Simulation summary

According to r²SCAN+D3(BJ), lanthanum dibromide (LaBr2) (R3m) ((0001) plane strained biaxially by +2.4%, remaining dimensions unchanged) has a lowest optical phonon at the zone centre (negative if imaginary) of 62.58 cm⁻¹.
According to DD-r²SCANH, Ag3NbSe2Te2 (Cmm2) has a calculated band gap of 2.10 eV.
At the PBEsol level, AgSn4 (Ccce) (remark: without LO-TO splitting) shows a top optical phonon of 149 cm⁻¹.
According to HSE06, Mg4ZnO5 (I4/mmm) has a calculated smallest direct gap of 5.488 eV.
According to PBEsol, Sr2MgZn (P4/mmm) (+3.38% shear, axes [100] and [001]) (remark: without LO-TO splitting) has a top optical phonon of 172 cm⁻¹.
At the vdW-DF3-opt1 level, Bi2SeTe2 (C2/m) shows a volume of 32.1 Å³ per atom.
At the PBEsol level, GaAl3SbAs3 (P3m1) (remark: without LO-TO splitting) shows a top optical phonon of 365 cm⁻¹.
At the MACE-MPA-0 (machine-learned potential) level, Mn2FeMoO6 (R3) (remark: doubtful: it relaxed to a cell whose proportions differ from the given one's by over 8%) shows an elastic constant C44 of 29.27 GPa, a Poisson's ratio (Hill average) of 0.364, a longitudinal speed of sound in a polycrystal of 5.537 km/s, a transverse speed of sound in a polycrystal of 2.561 km/s and an elastic Debye temperature of 374.5 K.
According to HSE06, Ba2Y2LiAg3 (I4mm) (-1.5% uniaxial strain along [001]) has a volume of 29.4 Å³ per atom.
At the rSCAN level, SrTiPt2In (I-4m2) (cell parameters taken from SrTiPt2Al) shows a density of states within about 0.2 eV of the Fermi level of 0.931 states/eV per atom.
According to r²SCAN+rVV10, iron monoaluminide (FeAl) (Imma) (+2% biaxial strain parallel to (001)) has a net moment of 1.12 μB per atom.
According to vdW-DF2, Lu4Pt4AlGa (C2/m) has a density of states within about 0.4 eV of the Fermi level of 0.636 states/eV per atom.